| Compound | Functional | Remark | log10 of the reaction frequency per molecule (s⁻¹) in 100 Pa of co-reactant at 200 °C | log10 of the reaction frequency per molecule (s⁻¹) in 100 Pa of co-reactant at 300 °C | log10 of the reaction frequency per molecule (s⁻¹) in 100 Pa of co-reactant at 400 °C |
|---|---|---|---|---|---|
| gas-phase reaction Ti(C5Me5)(OMe)3 + H2O → Ti(C5Me5)(OH)(OMe)2 + MeOH | transition-state theory on ωB97M(2)//PBE0-D3(BJ) | not checked against measurements; the barrier from the reactants' complex may be much higher | -0.9 | -0.4 | -0.1 |
| gas-phase reaction VCl4 + H2O → VCl3(OH) + HCl | transition-state theory on r2SCAN-D4//PBE0-D3(BJ) | not checked against measurements; the barrier from the reactants' complex may be much higher | -0.3 | 0.3 | 0.8 |